First-principles data

Formula & Space group & System & Theory & Remark & Result \\
\hline
Li$_{2}$InBS$_{4}$ & Fmm2 & - & PET-MAD-S 1.6 (machine-learned potential) & - & total energy with respect to the I$\bar{4}$-ordered phase 19.16 meV atom⁻¹ \\
Ni$_{5}$TlP & P4/mmm & - & SevenNet-l3i5 (machine-learned potential) & - & VRH shear modulus G 46.38 GPa; VRH Young's modulus 125.7 GPa; elastic stiffness constant C$_{11}$ 222.2 GPa; elastic stiffness constant C$_{12}$ 141.1 GPa; elastic stiffness constant C$_{13}$ 103.3 GPa; elastic stiffness constant C$_{33}$ 182.6 GPa \\
MgInSnSb & P4mm & -1.5% uniaxial strain along [001] & DFT (LDA) & doubtful & density of states within about 0.2 eV of the Fermi energy 0.433 states/eV per atom; Fermi-surface average of v$_{F}$ 9.075 10⁵ m/s \\
Ca$_{2}$MgAg$_{4}$Cd$_{3}$ & P$\bar{4}$m2 & - & DFT-PBEsol & - & ΔH$_{f}$ -0.20 eV per atom \\